Simulation summary

Compound; Symmetry; System; Method; Remark; Result; expt.
Mg2TiSn; P4/mmm; Cd substituting for Mg, 1 in 16; GGA-PBEsol; -; DOS near E_F (about ±0.4 eV) 0.648 states/eV per atom; -
(001) α-UB₂C surface; -; t_film = 4.1 Å; rVV10+SOC; doubtful: it includes the strain energy of another functional's geometry; surface energy σ 3.11 J/m²; -
SbN₂F₅; #71; C-for-N substitution (CN), substitution level 1/8; HLE16; -; "net spin magnetisation per cell 0.994 μ_B; max. atomic spin moment m_s 0.883 μ_B"; -
RuNiAl₁₂; #38; neutral Al vacancy defect (VAl) (next to 9 Al, 1 Ni and 1 Ru), 28-atom supercell; r²SCAN; doubtful: a label or description may not fit the structure that was computed; DOS near E_F (about ±0.4 eV) 0.340 states/eV per atom; -
MgZn2-type ScTc₂; -; neutral Sc vacancy defect (VSc), 36-atom supercell; r²SCAN; -; DOS near E_F (about ±0.4 eV) 0.842 states/eV per atom; -
(001) Al₂O₃ surface; #15; t_film = 11.6 Å; HSE; -; surface energy σ 1.50 J/m²; Al2O3 (phase not stated): mean surface energy 0.905 J/m² (face)
In₃As₂Sb; #186; neutral Sb vacancy defect (VSb), supercell size: 36 atoms, reference: pure elements; BEEF-vdW; doubtful: it includes the strain energy of another functional's geometry; formation energy 1.09 eV; -
Hf₂TiTe₆; #164; neutral Te vacancy defect (VTe) (site 1 of 3), supercell size: 36 atoms, reference: pure elements; PET-OMat-S (machine-learned potential); doubtful: it includes the strain energy of another functional's geometry; formation energy 2.70 eV; -
Ta7V6; R-3m; (10-11) surface, 4.3 Å film; r²SCAN; -; workfunction 4.09 eV; -
CoPd2; Immm; -; MEAM (force field); -; atomic volume 13.4 A^3/atom; -
Hf₆NbC₇; #166; neutral C vacancy defect (VC) (site 4 of 4), supercell size: 42 atoms, reference: pure elements; HSE; doubtful: it includes the strain energy of another functional's geometry; formation energy 1.07 eV; -
YTaN₂; #166; -; N12; -; "DOS near E_F (about ±0.2 eV) 0.346 states/eV per atom; Fermi-surface average of v_F 6.162 10⁵ m/s"; -
Ga₈PAs₄Sb₃; #160; neutral Sb vacancy defect (VSb) (site 2 of 3), 48-atom supercell; r²SCAN; doubtful; "net spin magnetisation per cell 0.375 μ_B; max. atomic spin moment m_s 0.047 μ_B"; -
(110) Li₂PtAl surface; #216; t_film = 10.6 Å; HSE12s; -; computed band gap 0.00 eV; -
MoSi₃C₄; #42; -; DFT-LDA; -; magnetization M 0.00 μ_B/atom; -
ScPd₂Cu; -; film with its surfaces parallel to the (100) planes, thickness ≈ 10 Å, indexed as {110} in the underlying tetragonal cell, Au substituted for the outermost Cu; HSE; -; computed band gap 0.00 eV; -
(100) Rh₂PtIn surface; #139; t_film = 8.0 Å; r²SCAN; -; workfunction 4.89 eV; -
Ag₂MnCl₅; #1; -; DFT-LDA; -; max. atomic spin moment m_s 3.835 μ_B; -
BaMg6Ag2; P4/mmm; neutral Ag vacancy, 36-atom cell, from the pure elements; optB88-vdW; doubtful: it includes the strain energy of another functional's geometry; formation energy 1.01 eV; -
Ta2NbMo3; P4/mmm; (110) surface, 9.0 Å film; GGA-PBEsol; -; surface energy σ 2.93 J/m²; -
AgC₄N₃; #46; 2D slab, 2-layer; HISS; -; electron affinity χ 1.98 eV; -
(001) Sc₈Hf₂Zr surface; #2; t_film = 13.7 Å; r²SCAN; -; surface energy σ 1.40 J/m²; -
ZrTa4Nb3N8; P3m1; S substituting for N (site 6 of 8), 12.5% S; GGA-PBEsol; -; DOS near E_F (about ±0.4 eV) 0.350 states/eV per atom; -
CoTe; #129; 2D slab, 2-layer; TASK; -; workfunction 3.91 eV; -
Ti₅Sn₃; #193; Pb-for-Sn substitution (PbSn), substitution level 1/12; GAM; doubtful: it includes the strain energy of another functional's geometry; ΔE_sub 1.43 eV; -
Fe6PdNi5; Cmmm; neutral Fe vacancy (next to 4 Fe, 6 Ni and 2 Pd), 36-atom cell; GGA-PBEsol; -; "DOS near E_F (about ±0.4 eV) 0.865 states/eV per atom; spin polarization near the Fermi level -36.01 %; max. atomic spin moment m_s 2.767 μ_B"; -
(001) Sr₂Au surface; #58; t_film = 4.5 Å; r2SCAN+SOC; -; DOS near E_F (about ±0.2 eV) 0.815 states/eV per atom; -
Al₂S₃; -; Sn-for-Al substitution (SnAl) (6-fold site) in a sheet, substitution level 1/8; r²SCAN; -; "cell parameter a 3.661 Å; lattice constant b 5.965 Å; out-of-plane distance between the outermost atoms 6.948 Å; avg. dopant–NN distance (6 neighbors) 2.667 Å; ΔA_atom/A_atom 3.385 %"; -
(010) SrCF surface; #12; t_film = 6.1 Å; r2SCAN+rVV10; -; computed direct band gap 3.766 eV; -
PtAu; #123; -; r²SCAN; doubtful; bulk elastic modulus 207 GPa; -
V5Al2C3; R-3m; -; HISS; -; DOS near E_F (about ±0.4 eV) 0.364 states/eV per atom; -
(11-20) TiAuAl surface; #194; t_film = 8.8 Å; DFT-LDA; -; DOS near E_F (about ±0.2 eV) 1.038 states/eV per atom; -